- monoclinic ScSbSe3 in P21/m: DFT-PBEsol hole eff. mass (directional harmonic avg.) 0.427 m₀, arithmetic mean of the Voigt and Reuss shear moduli 14.32 GPa, Hill Young's modulus EH 36.55 GPa, Γ-point frequency of the computational cell's topmost phonon branch 273.5 cm-1, VRH Poisson's ratio 0.276, isotropic aggregate VP 3.026 km/s